ordered Hf$_{0.25}$Ti$_{0.75}$N (space group Pm-3m, cubic), dilute Si impurity by r²SCAN (remark: it replaces Hf) -> enthalpy of solution at saturation 2.12 eV, volume change -9.7 Å³ per solute atom
Yb$_3$Pd (space group Pnma, orthorhombic), dilute Au impurity by r²SCAN (remark: it replaces Pd) -> enthalpy of solution at saturation -0.03 eV, volume change 5.0 Å³ per solute atom
YNi$_{12}$B$_6$ (space group R-3m, rhombohedral), dilute Sb impurity by r²SCAN (remark: it replaces Y) -> enthalpy of solution at saturation 2.28 eV, volume change 2.4 Å³ per solute atom
PtTe (space group R-3m, rhombohedral), dilute Sn impurity by r2SCAN+rVV10 (remark: it replaces Te) -> enthalpy of solution at saturation 0.98 eV, volume change 0.0 Å³ per solute atom
ScMn$_6$Sn$_6$ (space group P6/mmm, hexagonal), dilute Ca impurity by r²SCAN (remark: it replaces Sc) -> enthalpy of solution at saturation 0.23 eV, volume change 10.6 Å³ per solute atom
CuAu-I-type MnPd, dilute Al impurity by r²SCAN (remark: it replaces Mn) -> enthalpy of solution at saturation 0.40 eV, volume change -0.5 Å³ per solute atom
alpha-Zr$_5$Si$_4$, dilute Ru impurity by r²SCAN (remark: it replaces Zr) -> enthalpy of solution at saturation 1.00 eV, volume change -13.0 Å³ per solute atom
ZrSi$_2$ (space group Cmcm, orthorhombic), dilute Al impurity by r²SCAN (remark: it replaces Si) -> enthalpy of solution at saturation -0.04 eV, volume change 2.2 Å³ per solute atom
NiPdGe (space group P4/nmm, tetragonal), dilute P impurity by r²SCAN (remark: it replaces Ge) -> enthalpy of solution at saturation 0.31 eV, volume change -2.3 Å³ per solute atom
Sc3Fe2Si3 (space group Cmcm), dilute Zn solute by r²SCAN (remark: it replaces Fe) -> enthalpy of solution at saturation 0.58 eV, volume change 4.2 Å³ per solute atom
oP10-FeB$_4$, dilute Cu impurity by r²SCAN (remark: it replaces B) -> enthalpy of solution at saturation 1.65 eV, volume change 7.0 Å³ per solute atom
GdRu$_2$SiC (space group Cmcm, orthorhombic), dilute substitutional O impurity at the C site by r²SCAN -> enthalpy of solution at saturation 2.57 eV, volume change -0.4 Å³ per solute atom
TiB (space group Pnma, orthorhombic), dilute Al impurity by r²SCAN (remark: it replaces B) -> enthalpy of solution at saturation 2.01 eV, volume change 11.2 Å³ per solute atom
Sc4GeS2 (space group Cmcm), dilute Rh solute by r²SCAN (remark: it replaces Ge) -> enthalpy of solution at saturation 0.44 eV, volume change -0.3 Å³ per solute atom
Ti$_3$ZnN (space group Pm-3m, cubic), dilute Ga impurity by r²SCAN (remark: it replaces Zn) -> enthalpy of solution at saturation 0.40 eV, volume change 0.1 Å³ per solute atom
cubic SnTe, dilute Ba impurity by r2SCAN+rVV10 (remark: it replaces Sn) -> enthalpy of solution at saturation 0.69 eV, volume change 25.3 Å³ per solute atom